DFT-r2SCAN run on low-density amorphous InGaZnO4 (5.24 g/cm³), Zn atom (neighbours O at 1.98, 1.99 and 2.01 Å; H at 1.73 Å; nearest metal Ga at 3.13 Å; 1.73 Å from the defect) at interstitial H (charge -1; as H on metal; nearest metals Zn at 1.7 Å, Zn at 1.8 Å, Zn at 3.5 Å, Ga at 3.6 Å and In at 3.7 Å) (remark: not checked against measurements; a learned potential made the glass; usually not the lowest form at this charge; includes a lasting rearrangement of the glass; without the cell's charged background, about 0.2 eV higher per unit of positive charge; with the core hole its sign may differ) finished: Zn 1s XPS binding energy shift (initial-state approximation) referenced to the mean of all Zn sites in the defect-free film = -0.39 eV, Zn 1s BE shift (initial state only, same atom, defective minus pristine) = -0.52 eV